Simulation summary

According to r2SCAN+SOC, Sn replacing As (site 1 of 7) in ordered In$_{0.125}$Al$_{0.875}$As$_{0.875}$Sb$_{0.125}$ in No. 8 (1 of 21 replaced) (remark: doubtful: it includes the strain energy of another functional's geometry) has a ΔE$_{sub}$ of 2.58 eV.
According to PBEsol, K replacing Ba in Ba$_{2}$PdO$_{2}$F$_{2}$ in No. 139 (1 of 10 replaced) has a density of electronic states g(E) within roughly 0.4 eV on either side of the Fermi level of 0.463 states/eV per atom.